Simulation summary

Q: What does HSE06 on r2SCAN geometries give for InGaZnO4 (R3m) with Sb on 11.1% of the Zn sites (1.4×10²¹ cm⁻³) (crystal with Ga and Zn in separate layers, periodic array of neutral dopants, at the undoped r2SCAN lattice, no spin-orbit coupling) (remark: not checked against measurements)?
A: The Fermi level position with respect to the conduction band edge (E_F − E_c) is 0.963 eV.

Task: estimate the HSE06 on r2SCAN geometries result for ZnO:Hf (P63mc, [Hf] = 2.6×10²¹ cm⁻³, 6.25% of Zn sites) (periodic array of neutral dopants, at the undoped r2SCAN lattice, no spin-orbit coupling) (remark: not checked against measurements).
Answer: ε_F − ε_c for the undoped host with a jellium background at matched electron concentration 2.627 eV

Q: What does r2SCAN meta-GGA give for SnO2 (tetragonal, P42/mnm) with 1.04% F occupancy of the O site (5.7×10²⁰ cm⁻³) (periodic array of neutral dopants, at the undoped r2SCAN lattice, no spin-orbit coupling) (remark: not checked against measurements)?
A: The Fermi level position with respect to the conduction band edge (E_F − E_c) is 0.892 eV.

Q: What does LAK on r2SCAN+rVV10 geometries give for 2H-MoSe2 (space group P63/mmc) with Re replacing 3.12% of the Mo atoms (5.0×10²⁰ cm⁻³) (bulk layered crystal, periodic array of neutral dopants, at the undoped r2SCAN+rVV10 lattice, no spin-orbit coupling) (remark: not checked against measurements)?
A: The height of the Fermi level above the conduction band bottom for rigid-band doping of the pure crystal to the same free-electron density is 0.109 eV and the DOS at the Fermi level in the rigid-band approximation (undoped host, same electron density) is 7.3e+21 per eV per cm³.

Q: What does r2SCAN meta-GGA give for GaAs (F-43m) with Si on 6.25% of the Ga sites (1.4×10²¹ cm⁻³) (periodic array of neutral dopants, at the undoped r2SCAN lattice, no spin-orbit coupling) (remark: not checked against measurements)?
A: The height of the Fermi level above the conduction band bottom for rigid-band doping of the pure crystal to the same free-electron density is 0.879 eV and the DOS at the Fermi level in the rigid-band approximation (undoped host, same electron density) is 7.6e+21 per eV per cm³.

Task: estimate the r2SCAN meta-GGA result for SiGe (F-43m) with Sb on 3.12% of the Si sites (7.3×10²⁰ cm⁻³) (ordered alloy, periodic array of neutral dopants, at the undoped r2SCAN lattice, no spin-orbit coupling) (remark: not checked against measurements).
Answer: ε_F − ε_c for the undoped host with a jellium background at matched electron concentration 0.234 eV

Task: estimate the TASK on r2SCAN geometries result for GaN (P63mc) with Ge on 6.25% of the Ga sites (2.7×10²¹ cm⁻³) (periodic array of neutral dopants, at the undoped r2SCAN lattice, no spin-orbit coupling) (remark: not checked against measurements; the Fermi level is uncertain).
Answer: Fermi level position with respect to the conduction band edge (E_F − E_c) 1.889 eV

Q: What does r2SCAN meta-GGA give for Se-substituted GaAs (F-43m, 3.12% Se occupancy on the As site, 6.9×10²⁰ cm⁻³) (periodic array of neutral dopants, at the undoped r2SCAN lattice, no spin-orbit coupling) (remark: not checked against measurements; the sampled k-points may miss some valleys)?
A: The ε_F − ε_c for the undoped host with a jellium background at matched electron concentration is 0.744 eV.

Q: What does r2SCAN meta-GGA give for GaN:Se (P63mc, [Se] = 1.2×10²¹ cm⁻³, 2.78% of N sites) (periodic array of neutral dopants, at the undoped r2SCAN lattice, no spin-orbit coupling) (remark: not checked against measurements)?
A: The ε_F − ε_c for the undoped host with a jellium background at matched electron concentration is 1.343 eV.

Task: estimate the LAK on r2SCAN geometries result for Hf-substituted InGaZnO4 (R3m, 25% of the Ga sublattice, 3.1×10²¹ cm⁻³) (crystal with Ga and Zn in separate layers, periodic array of neutral dopants, at the undoped r2SCAN lattice, no spin-orbit coupling) (remark: not checked against measurements).
Answer: height of the Fermi level above the conduction band bottom for rigid-band doping of the pure crystal to the same free-electron density 1.952 eV and DOS at the Fermi level in the rigid-band approximation (undoped host, same electron density) 3.4e+21 per eV per cm³

Q: What does TASK on r2SCAN geometries give for 3C-SiC (F-43m) with P on 1.56% of the C sites (7.6×10²⁰ cm⁻³) (periodic array of neutral dopants, at the undoped r2SCAN lattice, no spin-orbit coupling) (remark: not checked against measurements)?
A: The height of the Fermi level above the conduction band bottom for rigid-band doping of the pure crystal to the same free-electron density is 0.450 eV and the DOS at the Fermi level in the rigid-band approximation (undoped host, same electron density) is 2.7e+21 per eV per cm³.

Q: What does TASK on r2SCAN geometries give for rhombohedral (R3m) InGaZnO4 in which 6.25% of the In is replaced by Ta ([Ta] = 7.7×10²⁰ cm⁻³) (crystal with Ga and Zn in separate layers, periodic array of neutral dopants, at the undoped r2SCAN lattice, no spin-orbit coupling) (remark: not checked against measurements)?
A: The ε_F − ε_c for the undoped host with a jellium background at matched electron concentration is 1.341 eV.

Q: What does LAK on r2SCAN+rVV10 geometries give for 2H-WS2 (P63/mmc) with Br on 6.25% of the S sites (2.3×10²¹ cm⁻³) (bulk layered crystal, periodic array of neutral dopants, at the undoped r2SCAN+rVV10 lattice, no spin-orbit coupling) (remark: not checked against measurements; the sampled k-points may miss some valleys)?
A: The ε_F − ε_c for the undoped host with a jellium background at matched electron concentration is 0.267 eV.

Q: What does LAK on r2SCAN geometries give for Se-substituted GaAs (F-43m, 3.7% Se occupancy on the As site, 8.1×10²⁰ cm⁻³) (periodic array of neutral dopants, at the undoped r2SCAN lattice, no spin-orbit coupling) (remark: not checked against measurements; the Fermi level is uncertain; the sampled k-points may miss some valleys)?
A: The Fermi level position with respect to the conduction band edge (E_F − E_c) is 0.713 eV.

Task: estimate the r2SCAN meta-GGA result for ZnO:Sc (P63mc, [Sc] = 1.2×10²¹ cm⁻³, 2.78% of Zn sites) (periodic array of neutral dopants, at the undoped r2SCAN lattice, no spin-orbit coupling) (remark: not checked against measurements).
Answer: height of the Fermi level above the conduction band bottom for rigid-band doping of the pure crystal to the same free-electron density 1.216 eV and DOS at the Fermi level in the rigid-band approximation (undoped host, same electron density) 2e+21 per eV per cm³

Task: estimate the TASK on r2SCAN geometries result for InGaZnO4 (R3m) with Zr on 11.1% of the Ga sites (1.4×10²¹ cm⁻³) (crystal with Ga and Zn in separate layers, periodic array of neutral dopants, at the undoped r2SCAN lattice, no spin-orbit coupling) (remark: not checked against measurements).
Answer: height of the Fermi level above the conduction band bottom for rigid-band doping of the pure crystal to the same free-electron density 1.249 eV and DOS at the Fermi level in the rigid-band approximation (undoped host, same electron density) 2.1e+21 per eV per cm³